Calculated properties

reaction between surface-bound Ta(CH3)3Cl2 and one hydrogen adatom to give Ta(CH3)2Cl2 and CH4, both adsorbed, on the N-terminated (10-11) face of epsilon-phase TaN by harmonic transition-state theory on RPBE//rev-vdW-DF2 (remark: a lower path, on which other bonds change too, may exist; a much lower path may exist) => log10 of the forward reaction rate per site in s⁻¹ at unit coverages and 200 °C -5.2, log10 of the forward reaction rate per site in s⁻¹ at unit coverages and 300 °C -2.0, log10 of the forward reaction rate per site in s⁻¹ at unit coverages and 400 °C 0.2, log10 of the reverse rate constant in s⁻¹ at 300 °C, per site at unit coverages -4.8
amorphous TiO2 with 4.1 OH/nm², reaction [C4H9O3P]H* + MoCl5 → [C4H9O3P]MoCl4* + HCl at a full inhibitor layer of butylphosphonic acid (bound by BuPO3H2 + OH* → PC4H10O3* + H2O; 3.4 per nm²), less one molecule per cell,, 1.46 nm² cell, gas at 10 Pa by transition-state theory on HSE06-D3(BJ)//r²SCAN+rVV10 (remark: not checked against measurements; from a constrained structure, not a true saddle; one patch of a glass that a learned potential made; the products lie above the transition state; the reference layer relaxed to a lower form; with estimated vibrations) => log₁₀ of the net reaction rate per surface site (s⁻¹) at 250 °C, side reactions ignored 4.0, log₁₀ of the net reaction rate per surface site (s⁻¹) at 400 °C, side reactions ignored 3.1, log₁₀ of the net reaction rate per surface site (s⁻¹) at 550 °C, side reactions ignored 2.3
diamond cubic elemental silicon, aluminum-indium pair (Al_Si–In_Si), charge -1, spin 1/2, about C3v symmetry, nucleus: Al with 3 Si at 2.39 to 2.40 Å and 1 In at 2.71 Å, part of the defect and with the most spin by hybrid DFT (HSE06) (remark: the isotropic part lacks core polarization) => ²⁷Al Fermi contact coupling A_iso 40.5 MHz, b(²⁷Al) = (A∥ − A_iso)/2 31.8 MHz
interstitial hydrogen near the interface between amorphous HfO2 and the underlying amorphous In3GaZn2O8, 5.6 Å into the amorphous HfO2 from interface 2, bonded to 1 Hf + 1 O at charge +1, bonded to 2 Hf at charge -1 by hybrid DFT (HSE06) (remark: one site in one model; shallow levels aren't counted) => lowest-formation-energy charge state across the whole amorphous In3GaZn2O8 band gap 1 e
a 5-layer stack of WS2 in AbA CaC AbA CaC AcA stacking, sites lettered from the bottom, anions in capitals by rev-vdW-DF2 (remark: not checked against measurements) => a (fixed at the monolayer value) 3.170 Å, Eb per interface 22.62 meV/Å^2, electrostatic potential difference (vacuum above minus vacuum below) 61.1 mV, OOP 2D polarization (positive when pointing up) 0.541 pC/m
gas-phase EI fragmentation pathway SiHFCl + e⁻ → SiHF + Cl⁺ + 2e⁻ by ωB97M-V//ωB97X-D3(BJ) (remark: not checked against measurements) => thermochemical threshold at 0 K 16.25 eV
Hf0.5Zr0.5O2 in the orthorhombic Pbcn structure with 12.5% Al and 12.5% Ta substitution on the cation sublattice, stress-free, one quasi-random Hf12Zr12Al4Ta4O64 cell by DFT (PBEsol) (remark: not checked against measurements) => total energy difference with respect to the polar Pca2_1 polymorph 10.4 meV per formula unit
Ti5Si3 (space group P63/mcm), Ta on Si's site by DFT (r2SCAN) (remark: not checked against measurements) => Ta impurity formation energy, referenced to bulk Ta and bulk Si 3.71 eV
InGaZnO4 (space group P2/m), Se on O's site, with its cations ordered, on the O site with 2 Ga + 2 Zn neighbours at a mean 2.03 Å, net spin 1 μB at charge +1 and 0 μB at charge 0, in a metastable form at charge 0 by DFT (r2SCAN) (remark: one charge is never the lowest (negative U); such barriers missed their lab check, and real ones can be far lower) => electron capture barrier Eb (classical, CCD, initial charge state q = +1) 0.15 eV, Marcus barrier for electron capture in charge state +1 0.20 eV, classical hole capture barrier at charge 0 from the configuration coordinate diagram 0.00 eV, Marcus-theory energy barrier to hole capture, initial charge 0 0.00 eV
AlH(CH3)2Cl(ads) on CoAl(110) with Al/Co termination by optB88-vdW//rev-vdW-DF2 (remark: the same calculation in rev-vdW-DF2 missed its lab check; some starts fell apart, so it may be short-lived) => E_f (vs. Al(s), CH4(g), HCl(g), H2(g)) -1.95 eV
adsorbate-free Cu (111) facet, F atom (bonded to I, and to Cu of the surface; F-I 2.01 Å, F-surface Cu 2.27 Å; one of 2 alike) of intact adsorbed IF5, coverage 1.14 per nm² by r²SCAN on r²SCAN+rVV10 geometries (remark: partly dissociated, with a bond stretched by over 18%) => Bader atomic charge q(F) in the electronic ground state -0.66 e, Q_Bader of F (final state, incl. core-hole charge) -0.04 e, number of electrons gained by the adsorbate on core-hole formation from Bader analysis, which overestimates the charge transfer 0.68
gas-phase electron-impact dissociative ionization e + AsO2F → AsO2⁺ + F + 2e by ωB97M-V//ωB97X-D3(BJ) (remark: not checked against measurements) => thermochemical threshold at 0 K 14.29 eV
gaseous BFI2, name: fluorodiiodoborane by PBE0-D3(BJ)//ωB97X-D3(BJ) (remark: not checked against measurements) => AIE (cation rearranges) 9.41 eV, adiabatic electron affinity 0.97 eV, anion VDE 2.14 eV
dissociation of CH2CHO into C2H3 and O in the gas phase, parent molecule: vinoxy radical by B2GP-PLYP-D3(BJ)//ωB97X-D3(BJ) (remark: not checked against measurements) => BDE at 0 K 5.37 eV
Ta at the Σ19 (116)[1-10] symmetric tilt grain boundary in bcc Mo, one solute atom per 0.61 nm² by DFT (r2SCAN) (remark: not checked against measurements) => free-surface segregation energy, ΔE_seg^FS, relative to substitutional solute in bulk Mo, with the solute where cleavage leaves it (negative = segregation favored) 0.21 eV
a-Si3N4 with 4.3 NH2/nm² and 4.3 NH/nm², reaction N-H* + Hf(NMe2)4 → N-Hf(NMe2)3* + HNMe2 (Hf(NMe2)4 = tetrakis(dimethylamido)hafnium) at a full inhibitor layer of acetylacetone (enol) (bound by Hacac + NH2* → C5H7O2* + NH3; 3.4 per nm²), 1.16 nm² cell, gas at 10 Pa by transition-state theory on r²SCAN+rVV10 (remark: not checked against measurements; from a constrained structure, not a true saddle; its edge-sharing tetrahedra may be unusually reactive; one patch of a glass that a learned potential made; the final products' energy is unknown; the slab has a lower form; with estimated vibrations) => log₁₀ of the net reaction rate per surface site (s⁻¹) at 150 °C, side reactions ignored -64.4, log₁₀ of the net reaction rate per surface site (s⁻¹) at 250 °C, side reactions ignored -53.4, log₁₀ of the net reaction rate per surface site (s⁻¹) at 350 °C, side reactions ignored -45.9